DFT results

Formula, Symmetry, Functional, Result
GdCr3(BO3)4, R32, r2SCAN+U, electron mass m* in the basal (ab) plane 3.7 m0; c-axis electron effective mass 4.7 m0
Be4H7Br, Pmn21, r²SCAN, electron effective mass me* along the a direction 0.42 m0; electron mass parallel to the b-axis 0.75 m0; c-axis electron effective mass 0.99 m0
C2H3ON5, P21/m, r2SCAN+rVV10, me* (4° from [100]) 2.3 m0; effective electron mass at 4° to the ab-plane normal 5.7 m0; electron mass parallel to the b-axis 9.1 m0
Cs1 F6 Mg1 Rh1, Imma, r²SCAN, electron effective mass me* along the a direction 1.0 m0; c-axis electron effective mass 30 m0; electron mass parallel to the b-axis 31 m0
Ce2 Cu1 K1 S4, Cmcm, r²SCAN, electron effective mass me* along the a direction 0.58 m0; electron mass parallel to the b-axis 1.1 m0; c-axis electron effective mass 4.0 m0
B1 Cu3 O5, P21/c, r²SCAN, electron mass parallel to the b-axis 4.1 m0; effective electron mass at 13° to the ab-plane normal 8.5 m0; me* (13° from [100]) 15 m0
Eu1 I6 Sr2, C2/m, r2SCAN+rVV10, electron mass parallel to the b-axis 0.40 m0; effective electron mass at 3° to the ab-plane normal 0.68 m0; me* (3° from [100]) 1.3 m0
NaCu2AuCl8, P2/m, r2SCAN+rVV10, electron mass parallel to the b-axis 6.7 m0; me* (8° from [100]) 22 m0
F2 Mg1 Mn2 O8 P2, P1, r2SCAN+U, me* (6° from [100]) 1.8 m0; electron m* at 17° relative to [101] 14 m0
marcasite-type FeP2, Pnnm, r²SCAN, electron effective mass me* along the a direction 0.88 m0; c-axis electron effective mass 1.1 m0; electron mass parallel to the b-axis 2.6 m0
SrYCuS3, P21/m, r²SCAN, electron mass parallel to the b-axis 0.33 m0; electron effective mass me* along the a direction 0.43 m0; effective mass of electrons along the ab-plane normal 23 m0
Ag1 F5 Pt1, C2/c, r²SCAN, me* at 9° from the (100) plane normal 1.0 m0; electron mass parallel to the b-axis 20 m0; me* (9° from [001]) 46 m0
Au1 F5 Hg1, P-1, r2SCAN+rVV10, me* at 9° from the (100) plane normal 0.33 m0; electron m* at 8° relative to [011] 0.49 m0; electron m* at 5° relative to [01−1] 0.76 m0
Cl6 In1 Nd1 Pb1, P-31c, r2SCAN+rVV10, electron mass m* in the basal (ab) plane 4.8 m0; c-axis electron effective mass 2.4 m0
As2 Ca1 Ga2 O7, R32, r²SCAN, electron mass m* in the basal (ab) plane 1.1 m0
NH4CH2NS2, Pca21, r2SCAN+rVV10, electron mass parallel to the b-axis 1.2 m0; c-axis electron effective mass 1.9 m0; electron effective mass me* along the a direction 3.9 m0